Calculated properties

Q: What does transition-state theory with Eckart tunneling on r2SCAN-D4//ωB97X-D3(BJ) give for the gas-phase ligand exchange Ta((CH3)3CN)(N(CH3)2)3 + Al(CH3)3 → Ta((CH3)3CN)(N(CH3)2)2(CH3) + Al(N(CH3)2)(CH3)2 (remark: not checked against measurements; overstated, as the saddle lies below the reactants; the pair may be trapped as a complex)?
A: The log10 k$_{HPL}$ at 100 °C (k in cm³/molecule/s) is -15.6, the log10 k$_{HPL}$ at 200 °C (k in cm³/molecule/s) is -15.9, the log10 k$_{HPL}$ at 300 °C (k in cm³/molecule/s) is -16.1 and the log10 k$_{HPL}$ at 400 °C (k in cm³/molecule/s) is -16.1.

Q: What does r2SCAN+rVV10 give for a surface Co atom (bonded to 9 Co, and to C and O of the adsorbate; 0.1 Å above the adsorbate-free surface's top heavy atom) beside intact adsorbed acetone on pristine Co(0001) (θ = 1.19 nm⁻²)?
A: The Co-Co bond length (min) is 2.42 Å, the maximum bond distance r$_{max}$(Co–Co) is 2.57 Å, the surface–adsorbate Co–C bond length is 2.02 Å and the surface–adsorbate Co–O bond length is 2.06 Å.

Task: estimate the HSE06 result for the Au$_{\mathrm{Ti}}$ defect in tausonite (strontium titanium oxide) (remark: spin-orbit coupling matters here, and is left out; less sure for a partly filled d or f shell; the host's gap is unsure).
Answer: trap level E$_t$ − E$_v$ (-/+) 1.81 eV, trap depth E$_c$ − E$_t$ (-/+) 1.52 eV, trap level E$_t$ − E$_v$ (3-/-) 2.37 eV and trap depth E$_c$ − E$_t$ (3-/-) 0.96 eV

Q: What does ωB97M-V//r2SCAN+rVV10 give for the etch reaction YF3(s) + CO(g) → YF3(CO)(g) of YF$_3$ bulk (Pnma) (remark: only r2SCAN+rVV10 has a lab check's verdict)?
A: The net reaction energy per atom removed is 4.32 eV.

Q: What does RPBE//rev-vdW-DF2 give for Si3H8 adsorbed on Ni/Si-terminated NiSi(111) precovered with 1.9 (EtCp) per nm² (1.54 nm² cell) (remark: the same calculation in rev-vdW-DF2 missed its lab check on clean surfaces)?
A: The adsorption energy ΔE$_{ads}$ (exothermic negative) is 0.79 eV.

Task: estimate the HSE06 result for V_O–F complex near the a-La$_2$O$_3$/a-SiO$_2$ interface (d$_{int}$ = 2.4 Å (in a-La$_2$O$_3$, from interface #1)) (remark: one site in one model).
Answer: net spin moment of the cell at charge -1 0.00 Bohr magnetons, nearest-neighbour distance of the F atom (F–La), q = -1 2.491 Å and IAO charge of the F atom, charge state -1 -0.54 e

Q: What does r2SCAN+rVV10 give for Zn adatom at a close-packed Ag(100) step?
A: The step attachment energy at the ascending step edge, relative to the terrace (negative if bound to the step) is -0.271 eV.

Task: estimate the transition-state theory on PBEsol with r2SCAN+rVV10's prefactor result for Os/AlN(10-10) (single adatom, bare surface) (remark: the same calculation in r2SCAN+rVV10 missed its lab check on barriers; assumes that the spin changes freely along the path; functionals disagree on its spin).
Answer: hopping rate per path in the second easiest direction at 25 °C 7.2e-22 s⁻¹, hopping rate per path in the second easiest direction at 100 °C 4.9e-15 s⁻¹, hopping rate per path in the second easiest direction at 250 °C 3e-07 s⁻¹ and hopping rate per path in the second easiest direction at 400 °C 0.0062 s⁻¹

Q: What does harmonic transition-state theory on RPBE//rev-vdW-DF2 give for the reaction SiHCl3* → SiHCl2* + Cl* on Si-terminated IrSi(011) (axes b < a < c) precovered with 3.8 PF3 per nm² (slab area 1.57 × 10⁻¹⁴ cm² per cell) (remark: a lower path, on which other bonds change too, may exist; may be too fast, as any rise to the separated fragments isn't counted; the reactant is unbound in this method, so this means little)?
A: The log10 of the forward rate coefficient in s⁻¹ at 200 °C is -11.3, the log10 of the forward rate coefficient in s⁻¹ at 300 °C is -7.3 and the log10 of the forward rate coefficient in s⁻¹ at 400 °C is -4.4.

Q: What does binary-encounter-Bethe (BEB) theory on G0W0 levels//ωB97X-D3(BJ) give for gaseous toluene (remark: not checked against measurements)?
A: The total ionization cross section at an incident electron energy of 10 eV is 0.329 Å², the total ionization cross section at an incident electron energy of 12 eV is 1.04 Å², the total ionization cross section at an incident electron energy of 15 eV is 2.81 Å², the total ionization cross section at an incident electron energy of 20 eV is 6.57 Å², the total ionization cross section at an incident electron energy of 30 eV is 12.1 Å² and the total ionization cross section at an incident electron energy of 50 eV is 16.5 Å².

Task: estimate the PBE0-D3(BJ)/SMD//B3LYP-D4 with no outer waters result for the aqueous conversion of [Zr(C6H10NO4)(OH)(H2O)2] (capped octahedral, singlet, ligand bound by 2 alcohol O, 1 amine N and 1 carboxyl O) to [Zr(C6H10NO4)(OH)(H2O)] (octahedral, singlet, ligand bound by 2 alcohol O, 1 amine N and 1 carboxyl O) (balanced by liquid water; ligand, in any protonation state: bicinate) (remark: not checked against measurements).
Answer: ΔG° at 25 °C -5.1 kJ mol⁻¹

Q: What does B3LYP-D4/C-PCM give for the second transition state in the aqueous oxidation of the Si-H bond of SiH(SiH3)(OH)-H (a cluster model of silicon) by peracetic acid (3 further explicit waters, etchant at 1 mol/L, multistep oxidation; at this point: 2 H transfers)?
A: The Si-H bond distance (bond to the leaving group) is 1.492 Å and the imaginary frequency magnitude is 431 cm^-1.

Task: estimate the B2GP-PLYP-D3(BJ)//ωB97X-D3(BJ) result for gaseous Mo(NH3) (name: amminemolybdenum) (remark: not checked against measurements; a ground state's spin is unsure).
Answer: adiabatic electron affinity (anion is a weakly bound complex of fragments) 0.50 eV

Task: estimate the DD-PBE0 result for an O vacancy in amorphous In-Ga-Sn oxide (In:Ga:Sn = 4:1:1) (mean over sites) (remark: a learned potential made the glass; not checked against measurements).
Answer: lowest single-hop migration barrier of the vacancy in charge state +2 0.72 eV

Q: What does PBEsol on HSE06 geometries give for the (Ge$_{\mathrm{Al}}$–Zr$_{\mathrm{Al}}$) defect complex in α-aluminium oxide (#167) (charge +1, spin 1/2, about C3 symmetry, nucleus: Zr with 6 O at 2.04 to 2.08 Å, part of the defect, 2.74 Å from the atom with the most spin) (remark: this charge is never the stable one)?
A: The ⁹¹Zr quadrupole coupling constant C$_Q$ is -21.7 MHz and the net spin within the atom's Voronoi cell is 0.059 electrons.

Task: estimate the RPBE//rev-vdW-DF2 result for the reaction Ru(CH2CHCHCH2)(PhEt)* → Ru(CH2CHCHCH)(PhEt)* + H* on Ru(0001) precovered with 7.5 CO per nm² (1.59 nm² cell, PhEt: ethylbenzene) (remark: an adsorbate's ring lies on the surface, and has nearly left its metal; an adsorbed state may be short-lived; the reactant is unbound in this method, so this means little).
Answer: E$_a$ from the adsorbed reactant 0.38 eV

Q: What does r2SCAN give for bismuth diffusing by the vacancy mechanism in hexagonal molybdenum monocarbide (#187) (substitutional on the Mo site, paired with V_Mo)?
A: The Bader charge on Bi at the saddle point is 0.98 e, the Bi magnetic moment at the saddle point is 0 Bohr magnetons, the transition-state relaxation volume is 10.8 Å³, the d$_{min}$(Bi-C) at the TS is 2.41 Å and the d$_{min}$(Bi-Mo) at the TS is 2.91 Å.

Q: What does r2SCAN give for the (Al$_{\mathrm{Zr}}$–N$_{\mathrm{O}}$) defect complex in m-zirconium oxide (charge +2, at a 3-fold site of O, C1 symmetry, atom: the defect's Al, with 4 O and 1 N as neighbours)?
A: The on-site force constant along the stiffest axis (all other atoms fixed) is 26.4 eV/Å², the self-force constant along the middle principal axis with the rest of the lattice frozen is 20.6 eV/Å² and the smallest eigenvalue of the on-site force-constant matrix with all other atoms held fixed is 16.5 eV/Å².

Task: estimate the HSE06 on r2SCAN+rVV10 geometries result for zinc blende GaN co-doped with 25% Be and 25% Ge on the cation sites (fully relaxed, single Ga$_{24}$Be$_{12}$Ge$_{12}$N$_{48}$ SQS) (remark: not checked against measurements).
Answer: ΔE$_v$ relative to wurtzite (anion alignment) -0.27 eV and conduction band minimum relative to that of the wurtzite phase, anion-aligned -0.07 eV

Q: What does HSE06 give for the Ta$_{\mathrm{Hf}}$ defect in orthorhombic hafnium dioxide (#29) (charge -2, spin 1/2, about C1 symmetry, nucleus: Hf with 7 O at 2.04 to 2.24 Å, 3.38 Å from the atom with the most spin) (remark: hardly checked against measurements for such a metal; this charge is never the stable one; the electron may be partly the host's own; the isotropic part lacks core polarization)?
A: The ¹⁷⁷Hf isotropic hyperfine parameter a$_{iso}$ is 27.0 MHz and the ¹⁷⁷Hf anisotropic hyperfine parameter b (A∥ = a + 2b) is -0.68 MHz.

Task: estimate the HSE06-D3(BJ)//r2SCAN+rVV10 result for the etch step *GaF + F2(g) → *GaF-F + F (on 1 As), where F is shared with Ga (F2 splitting its F-F bond; once the site has reacted with 1 F2) on bare GaAs(110) (1.35 nm² cell) (remark: not checked against measurements).
Answer: pre-reaction adsorption energy (negative = favorable) -0.06 eV and reaction energy from separated reactants to product -5.20 eV

Task: estimate the rev-vdW-DF2 result for an ordered monolayer of the alkyne C6H10 (R-C≡CH → RCC* + ½ H2, R = butyl) on pristine NiAl(110) (packing density 4.33 molecules/nm², 1 per supercell) (remark: this kind of calculation missed its lab check; such changes were mostly too negative).
Answer: ΔΦ -1.37 eV

Q: What does r2SCAN give for Sn on Si's site at the Si core of the basal 90° Shockley partial in SiC (P63mc) (4H polytype, Burgers vector 1/3⟨1-100⟩, line along ⟨11-20⟩, glide plane (0001), core structure: glide set, with the single-period reconstruction, one defect per 12.3 Å of line) (remark: this method missed its lab check in Si)?
A: The defect–dislocation binding energy at E$_F$ = E$_V$ + 0.51 eV, positive for attraction is 0.81 eV and the defect–dislocation binding energy at E$_F$ = E$_V$ + 2.07 eV, positive for attraction is 0.81 eV.

Task: estimate the ωB97M-V//ωB97X-D3(BJ) result for the gas-phase ligand exchange Pt(acac)2 + SiH(CH3)3 → PtH(acac) + Si(CH3)3(OC(CH3)(CHC(CH3)(O))) (acac: acetylacetonate).
Answer: Eckart-barrier tunneling enhancement factor at the highest saddle point at 100 °C 1, Eckart-barrier tunneling enhancement factor at the highest saddle point at 200 °C 1, Eckart-barrier tunneling enhancement factor at the highest saddle point at 300 °C 1 and Eckart-barrier tunneling enhancement factor at the highest saddle point at 400 °C 1

Task: estimate the r2SCAN-D4/SMD//B3LYP-D4 result for aqueous Si–H oxidation of SiH$_2$(OH)-H with peracetic acid as the oxidant (with 3 extra water molecules treated explicitly, 1 mol L⁻¹ etchant, oxidation via a multistep mechanism) (remark: this method missed its lab check).
Answer: Gibbs free energy of the reactant complex relative to the separated reactants at 25 °C 14.3 kJ mol⁻¹, Gibbs energy change at 25 °C on going from the separated reactants to transition state 1 (Si-O formation accompanied by 2 H transfers) 52.4 kJ mol⁻¹, Gibbs energy change from the separated reactants to the first intermediate (adduct) at 25 °C 53.0 kJ mol⁻¹, Gibbs free energy of the second intermediate (adduct) relative to the separated reactants at 25 °C 30.8 kJ mol⁻¹, Gibbs energy of the third transition state relative to the separated reactants (H-O forms, Si-H breaks, O-O breaks and 3 H transfers, 25 °C) 49.1 kJ/mol and Gibbs free energy change from the separated reactants to the product complex at 25 °C -423.8 kJ mol⁻¹

Q: What does r2SCAN with a full core hole give for an O atom (neighbours In at 2.03 Å (which has 5 O), In at 2.08 Å (3 O), In at 2.09 Å (5 O); 2.55 Å from the defect) at an O vacancy (charge 0; the missing O was bonded to 3 In; nearest metals In at 1.5 Å, In at 2.2 Å, In at 2.6 Å, In at 3.5 Å and Zn at 3.5 Å) in amorphous In-Ga-Zn oxide (In:Ga:Zn = 5:1:6) (1 eV broadening, energy scale calibrated to ZnO's measured peak) (remark: not checked against measurements; a learned potential made the glass; includes a lasting rearrangement of the glass)?
A: The peak absorption cross section at the oxygen K edge (1st peak out of 4) is 0.73 Mb, the O K-edge XANES peak height (absolute cross section, 2nd of 4 peaks) is 0.59 Mb, the O K-edge XANES intensity at the top of peak 3 of 4 (as a cross section) is 0.60 Mb and the σ$_{abs}$ at the 4th of 4 O K-edge maxima is 0.50 Mb.

Task: estimate the optB88-vdW on rev-vdW-DF2 geometries result for an ordered monolayer of the carboxylic acid C12H25NO2 (R-COOH → RCOO* + ½ H2, R = 11-aminoundecyl) on bare RuAl(110) (3.19 molecules per nm², 2 per cell) (remark: not checked against measurements; r2SCAN+rVV10's magnetism here may be an artefact).
Answer: ΔE$_{rxn}$ per molecule (vs uncoated surface + gas, negative if favourable) -2.67 eV

Task: estimate the PBEsol on HSE06 geometries result for the Tc$_{\mathrm{Sn}}$ defect in rutile stannic oxide (#136) (charge +1, spin 1, about C2h symmetry, nucleus: Tc with 6 O at 1.94 to 1.99 Å, part of the defect and with the most spin).
Answer: net spin within the atom's Voronoi cell 1.452 electrons

Task: estimate the r2SCAN result for the •Si≡Si_2O defect in the near-interface region of HfO$_2$/SiO$_2$ on (001)-oriented Si (structural model 2) (0.5 Å into the Si from interface 1, the upper (001) face of Si against SiO2, total charge 0, reaction: Si• + HCl → Si-Cl + H) (remark: one path at one site in one model; not checked against measurements).
Answer: energy change from the isolated neutral dangling bond and gaseous HCl to the initial state -0.20 eV, apparent activation energy relative to the separated neutral dangling bond and gas-phase HCl 0.33 eV, energy change from the isolated neutral dangling bond and gaseous HCl to the final state -0.09 eV and total-energy change from separated reactants to separated products -0.03 eV

Q: What does rev-vdW-DF2 give for the band of the torsion of OH bonded to Si (one mode per cell) at the reacting site after the step O-H* + Hf(OiPr)4 → O-Hf(OiPr)3* + iPrOH on α-cristobalite SiO2(101) with 4.9 single silanols per nm² (1.6 nm² cell) (remark: such values missed their lab check in r2SCAN+rVV10; the product may have lower forms)?
A: The harmonic normal-mode frequency is 800 cm^-1.

Q: What does HISS give for a near-interface interstitial H atom in the HfO$_2$-on-GaN(0001) stack (1.1 Å into the amorphous HfO2 from interface 1, the Ga face, (0001), of GaN against HfO2, bonded to 1 O at charge +1, bonded to 1 Ga + 1 Hf at charge -1) (remark: one site in one model; the H stays a proton, with its electrons on the stack's own atoms; its depth differs with its charge; the same calculation in HSE06 missed its lab check)?
A: The U_eff (q = 0) is -3.83 eV.

Q: What does r2SCAN give for an O atom (bonded to 2 In and 1 Ga; 3.94 Å from the defect) at an O vacancy (charge +2; the missing O was bonded to 1 In and 2 Ga; nearest metals In at 2.0 Å, Ga at 2.3 Å, Ga at 2.5 Å, Ga at 3.5 Å and Ga at 3.7 Å) in a-InGaZnO (In:Ga:Zn = 2:3:1) (remark: such values missed their lab check; a learned potential made the glass; includes a lasting rearrangement of the glass; the sign means little, as η is near 1)?
A: The ¹⁷O C_Q is 2.82 MHz and the EFG asymmetry parameter η is 0.94.